Simulation summary

Calculations on a F atom occupying an O lattice site adjacent to a F atom occupying an O lattice site in α-quartz silicon dioxide (space group P3<sub>2</sub>21) (charge state -1, total spin 1/2, approximate point group C1) with HSE06 (remark: this charge is never the stable one) yield a net spin on all the F atoms of 0.03 electrons, a net spin on all the O atoms of 0.27 electrons and a net spin on all the Si atoms of 0.69 electrons.